Simulation summary

CaSSeSr (space group R3m, no. 160) / LDA+U / calculated min. direct gap: 2.644 eV